DFT results

## pristine (100) surface of TiN, MoCl5 adsorbed on a full inhibitor layer of CF3COOH (bound by CF3COOH → C2O2F3* + ½ H2; 5.6 per nm²), less one molecule per cell,, 1.78 nm² cell
rev-vdW-DF2//r²SCAN+rVV10 results
remark: not checked against measurements
energy of molecular adsorption, with negative values meaning bound: -0.35 eV

## amorphous SiO2 surface bearing 4.1 OH groups per nm², tricarbonyl(trimethylenemethane)ruthenium adsorbed on a full inhibitor layer of (tert-butyl)(dimethylamino)dimethylsilane (bound by SiMe2(tBu)(NMe2) + H* → SiC6H15* + C2H7N; 2.1 per nm²), less one molecule per cell,, 1.45 nm² cell
ωB97M-V//r²SCAN+rVV10 results
remark: not checked against measurements; one patch of a glass that a learned potential made; the slab has a lower form
energy of molecular adsorption, with negative values meaning bound: -0.75 eV

## bare Ru(0001), (cyclopentadienyl)tris(dimethylamido)hafnium adsorbed on a full inhibitor layer of butanethiol (bound by BuSH → C4H9S* + ½ H2; 5.7 per nm²), less one molecule per cell,, 1.57 nm² cell
optB88-vdW//r²SCAN+rVV10 results
remark: not checked against measurements
energy of molecular adsorption, with negative values meaning bound: -0.93 eV

## β-Si3N4(0001) with mixed OH/NH termination (6.0 and 6.0 groups per nm², respectively), HfCl4 adsorbed, 1.50 nm² cell
r²SCAN+rVV10 results
remark: not checked against measurements; includes a surface proton's move; the slab has a lower form
energy of molecular adsorption, with negative values meaning bound: -1.51 eV

## amorphous HfO2 surface bearing 6.7 OH groups per nm², (cyclopentadienyl)tris(dimethylamido)hafnium adsorbed on a full inhibitor layer of hexanethiol (bound by HexSH + OH* → C6H13S* + H2O; 4.2 per nm²), 1.19 nm² cell
r²SCAN+rVV10 results
remark: not checked against measurements; one patch of a glass that a learned potential made
energy of molecular adsorption, with negative values meaning bound: -0.69 eV

## clean (110) facet of W, MoCl5 adsorbed on a full inhibitor layer of butanethiol (bound by BuSH → C4H9* + S* + ½ H2; 2.7 per nm²), 1.48 nm² cell
rev-vdW-DF2//r²SCAN+rVV10 results
remark: not checked against measurements; the inhibitors move aside, over an unknown barrier
energy of molecular adsorption, with negative values meaning bound: -4.25 eV

## amorphous Al2O3 surface bearing 7.2 OH groups per nm², WCl5 adsorbed, 1.11 nm² cell
HSE06-D3(BJ)//r²SCAN+rVV10 results
remark: not checked against measurements; includes a surface proton's move; one patch of a glass that a learned potential made; the adsorbed molecule has a nearly broken bond; the slab has a lower form
energy of molecular adsorption, with negative values meaning bound: -2.41 eV

## clean (111) facet of Cu, tetrakis(ethylmethylamido)hafnium adsorbed on a full inhibitor layer of ethanol (bound by EtOH → C2H5O* + ½ H2; 4.7 per nm²), 1.48 nm² cell
optB88-vdW//r²SCAN+rVV10 results
remark: not checked against measurements
energy of molecular adsorption, with negative values meaning bound: -0.97 eV